InBr₃ in R3̄, no. 148, Mg-for-In substitution | r²SCAN+rVV10 with HSE06 band edges (remark: further charges may be stable) | 300 K emission peak width (FWHM) for capture of a CBM electron by the 0 charge state: 0.61 eV
C₆H₆Cl₂FeN₂S₂ (100) in C2/c, no. 15, terminated by H over C, from the bulk band edges | r²SCAN+rVV10 | E_vac − E_CBM: 1.94 eV
corundum (Al₂O₃), C-for-Al substitution adjacent to a C-for-Al substitution | r²SCAN (remark: C_Al–C_Al(-4) may not be converged) | metastable E(-4/-3) - E_VBM: 5.19 eV | metastable E(-5/-4) - E_VBM: 6.64 eV
BiInSn₂S₅ in Cmc2₁, no. 36 | r²SCAN+rVV10 | shortest In–S bond length: 2.42 Å | shortest Sn–S bond length: 2.69 Å | shortest Bi–S bond length: 2.72 Å
2H-MoS2 in P63/mmc, Ti on Mo's site | r²SCAN | E(-1/0) - E_VBM: 0.08 eV | E(-2/-1) - E_VBM: 0.44 eV
Mg₄Rh₃Cu (101) in I4/mmm, no. 139, terminated by a half layer of Cu over Mg | r²SCAN | workfunction: 4.00 eV
diamond cubic Si in Fd3̄m, no. 227, Ru interstitial defect | r²SCAN with HSE06 band edges | zero-phonon energy for electron capture at a centre of charge +1: 0.88 eV | relaxation energy E_rel (electron capture, initial charge +1): 0.05 eV | emission peak energy for radiative electron capture in charge state +1: 0.82 eV | 300 K emission peak width (FWHM) for capture of a CBM electron by the +1 charge state: 0.12 eV
Ga7AlO12 in P-1, F on O's site, site 2i at 0.45 0.22 0.44, in the growth that favours it most | r²SCAN with HSE06 band edges | defect formation energy ΔHD,q (q = +1, EF = EV): -2.70 eV | defect formation energy ΔHD,q (q = 0, EF = EV): 1.65 eV | defect formation energy ΔHD,q (q = -1, EF = EV): 6.80 eV
La3Mg4Zn4 in Immm, (001) surface, ending in 2 Mg over Zn | r²SCAN | workfunction: 3.18 eV
β-Zn2P2O7 in C2/m, Eu on Zn's site | r²SCAN with HSE06 band edges | unpaired-electron count n_unp at a net charge of +1: 6 | unpaired-electron count n_unp at a net charge of 0: 7
BiTiTaO₆ (0001) in P3̄1c, no. 163, terminated by a half layer of Bi over 3 O, from the bulk band edges | HSE06 | ionization potential (IP): 5.31 eV
SrIr2Ge2 in I4/mmm, (101) surface, ending in Ge over Ir | r²SCAN | surface energy σ: 1.38 J m⁻²
BaNb₈O₁₄ (110) in Pbam, no. 55, terminated by Ba₂O₂ over Nb | r²SCAN | workfunction: 2.65 eV
CuHg₂AlTe₄ (010) in Pmn2₁, no. 31, terminated by Hg₂Te₂ over CuAlTe₂, from the bulk band edges | r²SCAN+rVV10 | ionization potential (IP): 4.90 eV
CuAuGa₂O₄ in P6̄m2, no. 187, missing Cu atom, under the most favorable growth conditions for the defect | r²SCAN with HSE06 band edges | defect formation energy ΔHD,q (q = 0, EF = EV): 0.91 eV | defect formation energy ΔHD,q (q = -1, EF = EV): 0.97 eV
spinel ZnIn₂O₄ in Fd3̄m, no. 227, N-for-O substitution | r²SCAN with HSE06 band edges | unpaired-electron count n_unp at a net charge of +1: 2 | unpaired-electron count n_unp at a net charge of 0: 1 | unpaired-electron count n_unp at a net charge of -1: 0.00